Simulation summary

Calculations on AgF4Y (No. 123) with r²SCAN yield an electronic permittivity of 2.57, an ionic permittivity of 6.07, a refractive index of 1.60, a birefringence of 0.004, a reflectance below the gap of 0.054 and an electronic polarisability of 7.01 Å³ per formula unit. Calculations on AlSe3Si (No. 162) with HSE06 yield an electronic permittivity of 6.77, a refractive index of 2.60, a birefringence of 0.620, a reflectance below the gap of 0.198 and an electronic polarisability of 17.9 Å³ per formula unit. Calculations on Mg7NiO8 (P4/mmm) with PBEsol+U yield an electronic permittivity of 3.55, an ionic permittivity of 6.95, a refractive index of 1.89, a birefringence of 0.029, a reflectance below the gap of 0.094 and an electronic polarisability of 16.4 Å³ per formula unit. Calculations on CsFe(SO4)2 (P-3) with r2SCAN+U and HSE06 yield an electronic permittivity of 2.73, an ionic permittivity of 4.98, a refractive index of 1.65, a birefringence of 0.053, a reflectance below the gap of 0.060 and an electronic polarisability of 16.1 Å³ per formula unit. With r²SCAN, we obtain for tetraboron carbide (No. 8) an electronic permittivity of 6.77, an ionic permittivity of 1.04, a refractive index of 2.60, a birefringence of 0.040, a reflectance below the gap of 0.198 and an electronic polarisability of 5.67 Å³ per formula unit. Experiment gives B4C (trigonal, R-3m) a refractive index of 3.231 (at 589 nm). With HSE06, we obtain for CsDyS2 (R-3m) an electronic permittivity of 4.52, a refractive index of 2.13, a birefringence of 0.112, a reflectance below the gap of 0.130 and an electronic polarisability of 14.7 Å³ per formula unit. With HSE06, we obtain for Se2Te (No. 5) an electronic permittivity of 13.4, a refractive index of 3.66, a birefringence of 0.890, a reflectance below the gap of 0.325 and an electronic polarisability of 16.6 Å³ per formula unit. Calculations on CGa3N3Si (No. 6) with HSE06 yield an electronic permittivity of 5.39, a refractive index of 2.32, a birefringence of 0.040, a reflectance below the gap of 0.158 and an electronic polarisability of 12.5 Å³ per formula unit. Calculations on Ba3O9Ru2Zn (No. 194) with r2SCAN and HSE06 yield an electronic permittivity of 5.11, an ionic permittivity of 16.2, a refractive index of 2.26, a birefringence of 0.202, a reflectance below the gap of 0.149 and an electronic polarisability of 28.3 Å³ per formula unit. With r2SCAN+U and HSE06, we obtain for CaFe3Ti4O12 (Im-3) (remark: has imaginary modes) an electronic permittivity of 5.78, a refractive index of 2.40, a birefringence of 0.000, a reflectance below the gap of 0.170, an electronic polarisability of 30.7 Å³ per formula unit and a highest polar longitudinal frequency of 774 cm-1. With HSE06, we obtain for Nb2O11SrV2 (No. 8) an electronic permittivity of 4.19, a refractive index of 2.05, a birefringence of 0.142, a reflectance below the gap of 0.118 and an electronic polarisability of 29.2 Å³ per formula unit. With r²SCAN, we obtain for SrHfV2O8 (C2/m) an electronic permittivity of 3.60, an ionic permittivity of 10.3, a refractive index of 1.90, a birefringence of 0.101, a reflectance below the gap of 0.096 and an electronic polarisability of 20.4 Å³ per formula unit. With r²SCAN, we obtain for Ba3O4P2Se4 (No. 2) an electronic permittivity of 4.39, an ionic permittivity of 7.94, a refractive index of 2.09, a birefringence of 0.123, a reflectance below the gap of 0.125 and an electronic polarisability of 38.1 Å³ per formula unit. Calculations on B2CaGa2O7 (No. 155) with r²SCAN (remark: has imaginary modes) yield an electronic permittivity of 2.58, a refractive index of 1.61, a birefringence of 0.042, a reflectance below the gap of 0.054, an electronic polarisability of 13.6 Å³ per formula unit and a highest polar longitudinal frequency of 1386 cm-1. Calculations on C2LaLiO6 (No. 15) with r²SCAN yield an electronic permittivity of 3.02, an ionic permittivity of 6.31, a refractive index of 1.74, a birefringence of 0.155, a reflectance below the gap of 0.073 and an electronic polarisability of 10.9 Å³ per formula unit. With r²SCAN, we obtain for Al2Cu3GaSe6 (No. 5) an electronic permittivity of 7.70, an ionic permittivity of 2.05, a refractive index of 2.77, a birefringence of 0.007, a reflectance below the gap of 0.221 and an electronic polarisability of 42.9 Å³ per formula unit. With HSE06, we obtain for ClGdMoO4 (No. 12) an electronic permittivity of 3.38, a refractive index of 1.84, a birefringence of 0.103, a reflectance below the gap of 0.087 and an electronic polarisability of 13.2 Å³ per formula unit. With HSE06, we obtain for HgC4N2H4Cl2 (No. 12) an electronic permittivity of 3.29, a refractive index of 1.81, a birefringence of 0.146, a reflectance below the gap of 0.084 and an electronic polarisability of 17.3 Å³ per formula unit. Calculations on In2STe2 (No. 109) with HSE06 yield an electronic permittivity of 5.54, a refractive index of 2.35, a birefringence of 0.058, a reflectance below the gap of 0.163 and an electronic polarisability of 28.6 Å³ per formula unit. Calculations on Cr2F7 (No. 74) with HSE06 yield an electronic permittivity of 2.45, a refractive index of 1.56, a birefringence of 0.023, a reflectance below the gap of 0.048 and an electronic polarisability of 9.35 Å³ per formula unit. With HSE06, we obtain for K3O7Si2Y (No. 194) an electronic permittivity of 2.54, a refractive index of 1.59, a birefringence of 0.011, a reflectance below the gap of 0.052 and an electronic polarisability of 16.5 Å³ per formula unit. Calculations on Cr2MnNiO6 (No. 146) with HSE06 yield an electronic permittivity of 6.14, a refractive index of 2.48, a birefringence of 0.030, a reflectance below the gap of 0.180 and an electronic polarisability of 14.5 Å³ per formula unit. Calculations on Se2TeY2 (No. 71) with HSE06 yield an electronic permittivity of 6.51, a refractive index of 2.55, a birefringence of 0.186, a reflectance below the gap of 0.191 and an electronic polarisability of 24.5 Å³ per formula unit. Calculations on LuRuO4 (P21/c) with HSE06 yield an electronic permittivity of 7.29, a refractive index of 2.70, a birefringence of 0.278, a reflectance below the gap of 0.211 and an electronic polarisability of 11.3 Å³ per formula unit. With HSE06, we obtain for Ca3ZnON2 (P4/mmm) an electronic permittivity of 4.67, a refractive index of 2.16, a birefringence of 0.199, a reflectance below the gap of 0.135 and an electronic polarisability of 14.0 Å³ per formula unit. With HSE06, we obtain for silver gallium germanium sulfide (No. 82) an electronic permittivity of 5.38, a refractive index of 2.32, a birefringence of 0.003, a reflectance below the gap of 0.158 and an electronic polarisability of 22.6 Å³ per formula unit. With HSE06, we obtain for Bi3FeO6 (No. 36) an electronic permittivity of 5.64, a refractive index of 2.37, a birefringence of 0.091, a reflectance below the gap of 0.166 and an electronic polarisability of 22.4 Å³ per formula unit. Calculations on CuF6Ta (No. 87) with HSE06 yield an electronic permittivity of 2.37, a refractive index of 1.54, a birefringence of 0.028, a reflectance below the gap of 0.045 and an electronic polarisability of 9.69 Å³ per formula unit. Calculations on N-Nb2O5 (C2/m) with HSE06 yield an electronic permittivity of 4.51, a refractive index of 2.12, a birefringence of 0.095, a reflectance below the gap of 0.130 and an electronic polarisability of 12.7 Å³ per formula unit. Experimentally, Nb2O5 (B, C2/c) has a refractive index of 2.64 (at 632.8 nm). Calculations on Bi2Ca2Mg (No. 36) with r2SCAN and r2SCAN+rVV10 yield an electronic permittivity of 11.1, an ionic permittivity of 8.17, a refractive index of 3.33, a birefringence of 0.047, a reflectance below the gap of 0.289 and an electronic polarisability of 28.5 Å³ per formula unit. With HSE06, we obtain for La2MnO2Se2 (No. 36) an electronic permittivity of 5.85, a refractive index of 2.42, a birefringence of 0.091, a reflectance below the gap of 0.172 and an electronic polarisability of 21.5 Å³ per formula unit. With r2SCAN and r2SCAN+rVV10, we obtain for Br9Hf2Rb (No. 13) an electronic permittivity of 3.54, an ionic permittivity of 3.48, a refractive index of 1.88, a birefringence of 0.050, a reflectance below the gap of 0.093 and an electronic polarisability of 42.4 Å³ per formula unit.